According to LAK on r2SCAN geometries, an In atom (with a share of the trapped electrons; neighbours O at 2.09, 2.11, 2.23 and 2.39 Å; nearest metal In at 2.87 Å; 3.2 Å from the defect) at interstitial H (charge -1; as a hydroxyl; nearest metals Ga at 2.3 Å, Zn at 2.6 Å, In at 2.8 Å, In at 2.8 Å and Zn at 2.9 Å) in reduced-density amorphous InGaZnO4 (ρ = 5.53 g cm⁻³) (remark: such values missed their lab check, which had only other elements; a learned potential made the glass; it may ionize in a larger cell; metals trap two of the electrons, and in HSE06 such forms are almost never as stable as charge +1; includes a lasting rearrangement of the glass) has a ¹¹⁵In nuclear quadrupole coupling constant (C_Q) of 333 MHz and a ηQ of 0.75. At the HSE06 on r2SCAN geometries level, an In atom (bonded to 5 O; 3.02 Å from the defect) at an O vacancy holding two H (charge 0; as two H on metals; the missing O was bonded to 4 In; nearest metals In at 2.0 Å, In at 2.1 Å, In at 2.9 Å, In at 3.2 Å and In at 3.6 Å) in In2O3 in the amorphous phase (remark: such values missed their lab check, which had only other elements; a learned potential made the glass; the structure isn't a minimum in HSE06; the sign means little, as η is near 1) shows a ¹¹⁵In nuclear quadrupole coupling constant (C_Q) of -313 MHz. At the r²SCAN level, an In atom (with a share of the trapped electrons; neighbours O at 2.21, 2.21, 2.22, 2.22 and 2.27 Å; nearest metal In at 2.84 Å; 2.5 Å from the defect) at an O vacancy holding one H (charge -1; as H on metal; the missing O was bonded to 3 In and 1 Zn; nearest metals In at 1.9 Å, Zn at 2.3 Å, In at 2.3 Å, In at 2.5 Å and In at 3.7 Å) in amorphous In-Ga-Zn-O (In:Ga:Zn = 5:1:3) (remark: such values missed their lab check, which had only other elements; a learned potential made the glass; it may ionize in a larger cell; metals trap two of the electrons, and in HSE06 such forms are almost never as stable as charge +1) shows a ¹¹⁵In nuclear quadrupole coupling constant (C_Q) of 86 MHz and a ηQ of 0.83. According to r²SCAN, an In atom (bonded to 5 O; 3.37 Å from the defect) at an O vacancy holding one H (charge -1; as H on metal; the missing O was bonded to 3 In and 1 Ga; nearest metals In at 1.6 Å, In at 1.7 Å, In at 2.5 Å, In at 3.3 Å and In at 3.4 Å) in amorphous In-Ga-Zn-O (In:Ga:Zn = 4:1:1) (remark: such values missed their lab check, which had only other elements; a learned potential made the glass; it may ionize in a larger cell; metals trap two of the electrons, and in HSE06 such forms are almost never as stable as charge +1) has a ¹¹⁵In nuclear quadrupole coupling constant (C_Q) of 177 MHz and a ηQ of 0.65. At the r²SCAN level, an In atom (neighbours O at 2.07, 2.13, 2.17 and 2.40 Å; H at 1.82 Å; nearest metal Ga at 3.13 Å; 1.82 Å from the defect) at interstitial H (charge -1; as H on metal; nearest metals In at 1.8 Å, In at 2.2 Å, Ga at 2.6 Å, In at 2.8 Å and In at 3.4 Å) in amorphous In-Ga-Zn-O (In:Ga:Zn = 3:1:1) (remark: such values missed their lab check, which had only other elements; a learned potential made the glass; usually not the lowest form at this charge; includes a lasting rearrangement of the glass) shows a ¹¹⁵In nuclear quadrupole coupling constant (C_Q) of 355 MHz and a ηQ of 0.57.